Computed values

Within r2SCAN, the calcium tin fluoride CaSnF$_6$ (R$\bar{3}$) is found to have an electron band mass of 0.79 m0.

AlGaMgON$_2$ (Cmc2$_1$) was studied in HSE06 with spin-orbit coupling where it matters, over all directions, where its electron band mass equals 0.28 m0.

Within r2SCAN, without spin-orbit coupling, over all directions, the barium tin oxide Ba$_4$Sn$_3$O$_{10}$ (I4/mmm) is found to have an electron band mass of 0.36 m0.

Within HSE06 with spin-orbit coupling where it matters, ZnSiN$_2$ (Pmc2$_1$) is found to have an electron band mass of 0.35 m0.

Within r2SCAN, the strontium tin fluoride SrSnF$_6$ (P$\bar{3}$1c) is found to have an electron band mass of 0.75 m0.

Within HSE06 with spin-orbit coupling where it matters, over all directions, GaPO$_4$ (P2$_1$/c) (carriers: electrons) is found to have an electron band mass of 0.56 m0.

Within r2SCAN, over all directions, Pt$_4$LiNa$_3$As$_4$S$_8$ (P1) is found to have an electron band mass of 0.61 m0.

ZnGeO$_3$ ilmenite was studied in HSE06 with spin-orbit coupling where it matters, over all directions, where its electron band mass equals 0.27 m0.